Compound  Space group  Method  Result  experiment
Pt4PbP  P4/nmm  r2SCAN meta-GGA  density 16.22 g cm⁻³; cohesive energy 5.12 eV atom⁻¹; density of states at the Fermi energy 0.428 per eV per atom  -
SrSnAs2  I4/mcm, no. 140  r2SCAN+rVV10  density 5.72 g cm⁻³; energy above the convex hull of competing phases 25 meV/atom; cohesive energy 3.63 eV atom⁻¹  -
NpBi2  Cmmm, no. 65  r2SCAN meta-GGA  density 11.82 g cm⁻³; energy above the convex hull of competing phases 20 meV/atom; cohesive energy 3.47 eV atom⁻¹; density of states at the Fermi energy 0.52 per eV per atom  -
RbKGe2O3  R-3m, no. 166  r2SCAN meta-GGA  density 3.80 g cm⁻³; cohesive energy 4.13 eV atom⁻¹  -
β-Li2BeSiO4  -  r2SCAN meta-GGA  density 2.72 g cm⁻³; cohesive energy 5.70 eV atom⁻¹  density = 2.69 g/cm³ (liberite, from X-ray cell)
AcTlSi  Imma  r2SCAN meta-GGA  density 9.00 g cm⁻³; cohesive energy 3.89 eV atom⁻¹; density of states at the Fermi energy 0.27 per eV per atom  -
La3Ru  Pnma  r2SCAN meta-GGA  density 6.90 g cm⁻³; energy above the convex hull of competing phases 25 meV/atom; cohesive energy 4.77 eV atom⁻¹; density of states at the Fermi energy 1.04 per eV per atom  -
chalcostibite CuSbS2  -  DFT (PBE)  density 4.86 g cm⁻³; energy above the convex hull of competing phases -14 meV/atom; cohesive energy 3.34 eV atom⁻¹  density = 4.95 g/cm³ (chalcostibite, natural mineral)
Al2RhV3O12  C2/m, no. 12  r2SCAN meta-GGA  density 4.15 g cm⁻³; energy above the convex hull of competing phases 10 meV/atom; cohesive energy 5.89 eV atom⁻¹  -
Ca5Sb3F  Pnma, no. 62  r2SCAN meta-GGA  density 3.86 g cm⁻³; energy above the convex hull of competing phases -57 meV/atom; cohesive energy 3.88 eV atom⁻¹  -
HfS2  P63mc  r2SCAN+D4  density 5.83 g cm⁻³; energy above the convex hull of competing phases -88 meV/atom  HfS2 (P-3m1): density = 6.03 g/cm³
LiPdTe  F-43m, no. 216  r2SCAN+rVV10  density 6.83 g cm⁻³; energy above the convex hull of competing phases 72 meV/atom; cohesive energy 3.55 eV atom⁻¹; density of states at the Fermi energy 0.49 per eV per atom  -